DFT-LDA gives rhombohedral AsSb2Te4 (space group No. 166) a DOS within ~0.2 eV of EF of 0.524 states/eV per atom.
r2SCAN+rVV10 predicts that trigonal Pt2S2Se4Ta (space group No. 156) (+2% uniaxial strain along [11-20]) has a DOS within ~0.2 eV of EF of 0.261 states/eV per atom.
DFT-LDA gives tetragonal V-Pd-Pt compound V3Pd2Pt (space group No. 123) (+2.4% uniaxial strain along [110], other dimensions held) a DOS within ~0.2 eV of EF of 0.937 states/eV per atom.
GGA-PBEsol gives Ir3AgCu2 (space group P3m1) (-0.5% biaxial strain in the (10-10) plane) a DOS within ~0.2 eV of EF of 0.824 states/eV per atom, a strain energy of 1.029 meV/atom and an average in-plane stress (tensile positive) of -2.196 GPa.
GGA-PBEsol gives tetragonal Co4PSi3Y2 (space group No. 99) (+1% uniaxial strain along [110]) a DOS within ~0.2 eV of EF of 0.628 states/eV per atom, a spin polarization around the Fermi energy of 15.91 %, a maximum site-projected spin moment of 0.366 μB, a strain energy of 0.837 meV/atom and a tension-positive uniaxial stress of 2.097 GPa.
r2SCAN meta-GGA gives tetragonal barium aluminum oxide Ba2AlO4 (space group No. 139) a DOS within ~0.2 eV of EF of 1.041 states/eV per atom.
r2SCAN meta-GGA gives La3Cd2Sn2 (space group Immm) a DOS within ~0.2 eV of EF of 0.793 states/eV per atom.
rVV10 predicts that Al5NAs2Bi2 (space group R3m) has a DOS within ~0.2 eV of EF of 0.181 states/eV per atom.